Computed values

DFT-HSE06 predicts that Ag2As2S7 [C2/m] has a calculated bandgap energy of 0.00 eV.
DFT-HSE06 gives ordered Hf0.25Zr0.75CoPtIn [P-43m] (spins up-up-down-down) a D(E) averaged from about 0.4 eV below to about 0.4 eV above EF of 0.172 states/eV per atom and a largest on-site spin moment of 1.902 μB.
DFT-PBEsol gives HfNb3O8 [Pmmm] (on the lattice of Nb3VO8) a D(E) averaged from about 0.4 eV below to about 0.4 eV above EF of 0.422 states/eV per atom.
DFT-r2SCAN predicts that Pb3SnSe2Te2 [Cmmm] has a density ρ of 7.562 g/cm3, an avg. NN distance rNN of 3.145 Å, a length of lattice vector a of 8.939 Å, a b-axis lattice constant of 12.68 Å, a cell parameter along the c axis of 4.468 Å and a ⟨d⟩ from the Sn site to its 6 NNs of 3.129 Å.
mBEEF predicts that TiZrHfSe6 [Cm] (remark: doubtful: it includes the strain energy of another functional's geometry) has an E_f of -1.31 eV per atom.
rev-vdW-DF2 gives Mo3S4Se2 [Cm] a hole eff. mass (directional harmonic avg.) of 0.826 m₀.
HSE06+D3 predicts that Ga6TeSe2S3 [P3m1] has an onset energy of strong light absorption (abs. coeff. 10/μm) of 3.602 eV, a R at 589 nm of 21.41 %, a refractive index at 589 nm of 2.722, a 589 nm extinction coefficient of 0.030, a refractive index at 193 nm of 2.510 and a 193 nm extinction coefficient of 2.420.
DFT-r2SCAN gives ordered Sc0.6In0.2Al0.2N [R3m] (at 6 GPa) a calculated bandgap energy of 1.26 eV.